HfPtS8Sn2 (space group C2/m) by DFT (r2SCAN) -> electron effective mass 0.41 m_e
BiCu2O4Y (space group P-6m2), 2 + 2 superlattice by DFT (r2SCAN) -> electron effective mass 0.59 m_e
Ca2STe4Zn3 (space group R3m) by hybrid DFT (HSE06) -> electron effective mass 0.17 m_e
SnPt2S6 (space group C2/m) by DFT (r2SCAN) -> electron effective mass 0.62 m_e
GeSe2Sr (space group Cm) by vdW-DF-C09 -> electron effective mass 0.51 m_e
ordered AlP0.25As0.75 (space group Amm2) by WC -> electron effective mass 0.30 m_e
AlAsCdS (space group R3m) by DFT (r2SCAN) -> electron effective mass 0.16 m_e
AlGa2N4Sc (space group I-4) by r²SCAN+rVV10 -> electron effective mass 0.39 m_e